Crystal; Symmetry; Functional; CBM effective mass [m0]
Mg4VPAs6; Cm; HSE06; 0.72
ScAgCr2O8; I-4m2; HSE06; 1.25